Simulation summary

## Ga₂SeSTe (Cc)
MS-PBEl results
median photon energy of the optical transitions: 5.252 eV

## Co₃AlSi₅ (C2/c)
GGA-PBEsol results
lowest zone-center optical phonon frequency (negative if imaginary): 123.8 cm⁻¹

## Li₂Al₂SeTe₃ (C2)
HSE06 results
harmonic mean of the directional hole effective masses: 0.494 m_e

## Ca₂Ir₄ZnGa₃ (P4̄m2), neutral Zn antisite on the Ca site, 30 atoms per supercell
HSE06 results
DOS near EF (about ±0.4 eV): 0.302 states/eV per atom

## In₇P₂Sb₅ (P1), Te incorporated on the Sb sublattice (site 5 of 5), site fraction 1/10
r²SCAN results
calculated HOMO-LUMO energy gap ΔEHL: 0.000 eV

## 9R perovskite BaSiO₃
HSE06 results
volume per atom: 12 Å3/atom

## Ti₃Ag₂ (I4/mmm), neutral Ti antisite on the Ag site, 25 atoms per supercell
r²SCAN results
average outward displacement of the defect's nearest neighbors: -0.012 Å
max. displacement of host atoms: 0.159 Å

## Mn₃Fe₄Co (Pmm2)
r²SCAN results
remark: doubtful: the cell isn't fully relaxed
total magnetic moment per atom: 2.9 μB/atom

## Sc3Zr (P4/mmm), (110) surface, 6.8 Å film
r²SCAN results
work function φ: 3.1 eV

## Ti₂Ge (P4/nmm)
optB88-vdW results
DOS near EF (about ±0.2 eV): 0.922 states/eV per atom

## IrRh₃Co₄Al₈ (P4/mmm)
MACE-MPA-0 (machine-learned potential) results
θD from the mean sound velocity: 530.2 K

## Hf₂Pt₂InSb (I4̄2d), (110) surface, film thickness 8.9 Å
r²SCAN+D3(BJ) results
work function φ: 4.3 eV

## Ra₂TeH₂ (I4/mmm), (101) surface, film thickness 8.5 Å
HSEsol results
electron affinity (EA): 0.7 eV

## MgAl₂O₄ spinel (Fd3̄m), Cu incorporated on the Mg sublattice, 12.5% Cu doping
rSCAN results
cell spin magnetic moment: 1 μ_B
maximum site-projected spin moment: 0.665 μ_B

## YSc₇N₈ (P4/mmm)
PBE0 results
calculated maximum bandgap in the neighbourhood of the Fermi energy: 1.554 eV
calculated HOMO-LUMO energy gap ΔEHL: 1.554 eV

## Ba₃ZrCr₂O₉ (P3̄m1), neutral H interstitial, 30-atom supercell, elemental reference states
r²SCAN results
remark: doubtful: the cell's symmetry or starting geometry may have kept it from a lower structure
ΔEf: 2.7 eV

## CaNiPN (P4/nmm), (100) surface, film thickness 5.4 Å
r²SCAN+rVV10 results
work function φ: 3.3 eV

## HgPbSn₄TeSSe₄ (Cmmm)
r²SCAN-L results
remark: doubtful: it includes the strain energy of another functional's geometry
ΔE_mix vs. Cmmm Pb₂Sn₄TeSSe₄ and Cmmm Hg₂Sn₄TeSSe₄: 0.427 meV per atom

## rock-salt PbPo, (001) surface, film thickness 6.6 Å
LAK results
electron affinity (EA): 3.3 eV

## Ni₃C (P6₃22), (112̄0) surface, film thickness 11.3 Å
HSE06 results
work function φ: 4.6 eV

## Mg₂Zn₃Ga₄ (Fmmm), In incorporated on the Ga sublattice, site fraction 1/16
r²SCAN results
substitution energy: 0.1 eV

## MgCd4O5 (I-4), (100) surface, 11.8 Å film
GGA-PBEsol results
ionization potential (IP): 5.7 eV

## GaAlN₂ (P4/nmm), neutral vacant Al site, 32-atom supercell, elemental reference states
HSE06 results
remark: doubtful: it includes the strain energy of another functional's geometry
ΔEf: 8.6 eV

## TaW₂Mo (Imm2), (010) surface, film thickness 11.2 Å
GGA-PBEsol results
work function φ: 4.8 eV

## Ca2Cu4GaSi3 (P-4m2), neutral Cu vacancy (site 3 of 3), 30-atom cell
r²SCAN results
DOS near EF (about ±0.4 eV): 0.372 states/eV per atom

## La₄MnOS₆ (P6₃mc), F incorporated on the O sublattice, site fraction 1/4
BEEF-vdW results
remark: not the ground state
cell spin magnetic moment: 19 μ_B
maximum site-projected spin moment: 4.183 μ_B

## Pd₂GeO₆, N incorporated on the O sublattice (next to 2 Ge and 1 Pd) in a sheet, site fraction 1/30
HSE06 results
remark: doubtful
electron affinity (EA): 6.1 eV

## SrV₃O₈ (C2/m), (100) surface, film thickness 8.6 Å
GGA-PBEsol results
electron affinity (EA): 5.1 eV

## NdNi2P2 (I4/mmm), Ca substituting for Nd, 1 in 5
GGA-PBEsol results
remark: doubtful
DOS near EF (about ±0.4 eV): 1.230 states/eV per atom

## Ti2RhC (R-3m), neutral Rh vacancy, 28-atom cell
HSE06 results
DOS near EF (about ±0.4 eV): 0.457 states/eV per atom

## MgMo₂Si₂ (P4/mbm), (100) surface, film thickness 6.6 Å
r²SCAN results
avg. NN distance rNN: 2.495 Å
film thickness (nucleus to nucleus): 5.149 Å
minimum atomic pair distance r_min: 2.452 Å

## HfTiN (P3m1)
PET-OMat-S (machine-learned potential) results
ΔHf: -1.3 eV per atom